amorphous phase of In-Ga-Zn-O with 3:2:1 cation stoichiometry, O atom (bonded to 3 In and 1 Ga at 1.94 to 2.31 Å), defect-free quenched configuration #4 | HSE06 on r2SCAN geometries (remark: such values missed their lab check; a learned potential made the glass; the sign means little, as η is near 1) | quadrupole coupling C_Q of ¹⁷O: 1.62 MHz
Mg segregant at the Ti-terminated Ru(0001)/TiN(111) coincidence interface, areal solute density 1/1.01 nm⁻², commensurate 16:13 surface cells, θ = 13.9°, ε(TiN) = 0.3%, 0.3% | r²SCAN (remark: this method missed its lab check; an idealized interface, with no sites tried inside the TiN; the conductor would break within itself first) | Rice-Wang change in the work of separation per solute atom (negative if embrittling) (solute on the Ru fracture surface): -1.40 eV | change in the work of separation per area (solute on the Ru fracture surface): -0.22 J/m²
dissociation of adsorbed Al(CH3)2F into Al(CH3)2* and F* on Al-terminated Ni2Al3(10-11) | RPBE//rev-vdW-DF2 (remark: this method puts whole depositions too far uphill) | reaction energy (each species adsorbed separately): 0.17 eV
hexagonal MoTe2, interstitial Mn atom, chemical potentials referenced to the elemental phases | HSE (remark: a lower state may be missing; a hybrid suits this metal reservoir poorly; not checked against measurements) | formation energy with Fermi level in mid gap: 0.78 eV | most stable charge with Fermi level in mid gap: 0.00 e | formation energy with Fermi level at valence band top (charge +1): 0.34 eV | formation energy with Fermi level at valence band top (charge 0): 0.78 eV | formation energy with Fermi level at valence band top (charge -1): 1.82 eV
SiH2I2* → SiH2I* + I* on Si-terminated NbSi2(10-12) with 5.2 I nm⁻² preadsorbed, cell cross-section 1.53 nm^2 | r2SCAN+rVV10//rev-vdW-DF2 (remark: the same calculation in rev-vdW-DF2 missed its lab check on clean surfaces' barriers; the surface itself rearranges; an adsorbed state may be short-lived; a lower path, on which other bonds change too, may exist) | reverse activation barrier from the separately adsorbed products: 2.05 eV
the reaction Cu(P(CH3)3)(Cp)* → Cu(Cp)* + P(CH3)3* on Al-terminated θ-CuAl2(001) precovered with 2.7 CH3CH(CH2)CH3 per nm², 1.83 nm² cell | rev-vdW-DF2 (remark: this method missed its lab check on clean surfaces' barriers; the surface itself rearranges; the layer rearranges into a higher form than its reference, and a lower one may exist; the search may have missed a lower arrangement of the layer) | energy of the transition state relative to the gas-phase reactant: -1.49 eV | energy of the transition state less that on the clean surface, both relative to the gas: -0.07 eV
clean Ru(0001), C atom (bonded to 3 H and C, and to Ru of the surface) of intact adsorbed Mo(NtBu)2(NMe2)2, surface concentration Γ = 0.63 nm⁻² | RPBE ΔSCF on r2SCAN+rVV10 geometries (remark: not checked against measurements; partly dissociated, with a bond stretched by over 18%) | core-level C 1s binding-energy shift (relative to C bonded to 3 H and C in gaseous Mo(NtBu)2(NMe2)2, after adding the adsorbate-free surface's work function): -0.65 eV
Co(CH2CHCH2)(CO)2(ads) on CoSi2(110) with Co/Si termination | rev-vdW-DF2 | net Bader charge on the adsorbate: -0.93 e | work function change on adsorption (one adsorbate per 1.21 nm²): -0.12 eV | highest harmonic wavenumber of the adsorbate: 3116 cm-1
Si–N acid hydrolysis with H3O⁺(aq) at Si(NH2)2-NH in cyclo-Si(NH2)2NH(SiH2NH)3 (Si3N4 cluster model), 1 M etchant, 3 more waters treated explicitly, associative channel | ωB97M-V/C-PCM//B3LYP-D4 (remark: this method missed its lab check) | Gibbs energy of the third intermediate relative to the separated reactants (adduct, 25 °C): -43.5 kJ/mol | Gibbs energy of the fourth intermediate relative to the separated reactants (adduct, 25 °C): -44.0 kJ/mol | Gibbs energy of the fourth transition state relative to the separated reactants (Si-N breaks, 25 °C): -34.0 kJ/mol | Gibbs energy of the product complex relative to the separated reactants (25 °C): -107.8 kJ/mol
AlN in F-43m, O on N's site at the intrinsic stacking fault on (111), charge +1 | HSE06 on r2SCAN geometries (VASP) (remark: not checked against measurements; uncertain by about 0.02 eV from the potential step across the fault) | segregation energy (on the site nearest the fault plane, negative if bound, from the side of the polar fault on which the guest's energy is lower): 0.318 eV | segregation energy (on the lowest site near the fault, negative if bound, from the side of the polar fault on which the guest's energy is lower): -0.004 eV
alpha-quartz SiO2 in P3221, trigonal, O-site vacancy paired with an interstitial H atom, net magnetization 1 μB (q = 0), 0 μB (q = -1), metastable geometry for q = 0 | DD-r2SCAN (remark: one charge is never the lowest (negative U)) | mass-weighted displacement ΔQ between the charge states (0/-1): 8.59 amu^½ Å | largest displacement of an atom between the charge states (0/-1): 1.34 Å
amorphous oxide of In and Ga in the atomic ratio 1:1, O atom (bonded to 2 In and 1 Ga; 3.47 Å from the defect) at interstitial H (charge +1; as a hydroxyl; nearest metals In at 2.5 Å, Ga at 2.5 Å, Ga at 2.7 Å, Ga at 3.1 Å and Ga at 3.1 Å) | HSE06 on r2SCAN geometries (remark: such values missed their lab check; a learned potential made the glass; includes a lasting rearrangement of the glass) | quadrupole coupling C_Q of ¹⁷O: 5.20 MHz
gas-phase ligand-exchange reaction SnHCl3 + BH3 → SnH2Cl2 + BH2Cl | r2SCAN-D4//ωB97X-D3(BJ) (remark: not checked against measurements) | activation enthalpy at 298 K (from separated reactants, singlet path): -14.5 kJ/mol
interstitial H in amorphous In-Sn-O with an In/Sn atomic ratio of 1/1, averaged over sites | HSE06 (relaxed in HSE06) (remark: a learned potential made the glass; not checked against measurements; leaves out levels buried in the valence band, so may be too shallow; some of its traps are shallow in r2SCAN, and may ionise in a larger cell) | filled Kohn-Sham defect level relative to the conduction band minimum (charge -1, as a hydroxyl beside two trapped electrons): -0.76 eV
tantalum nitride (TaN) in P-62m, hexagonal, ε-phase, [2-1-10] tension, all other stress components relaxed | r²SCAN (remark: not checked against measurements) | engineering tensile strain at the peak stress: 20 %
bare β-Si3N4(10-10), C atom (in C6H17HfN3; bonded to 3 H and N; 3.3 Å above the adsorbate-free surface's top heavy atom; one of 2 alike) of reacted Hf(NMe2)4 (split into C6H17HfN3 (on N and Si), H (on N) and C2H6N (on Si)), coverage 0.76 per nm² | PBEsol ΔSCF on r2SCAN+rVV10 geometries (remark: its lab check passed, but had no case like this; other products may be lower) | core-level C 1s binding energy (from the vacuum level of the adsorbate-free surface, calibrated to one measured line): 291.51 eV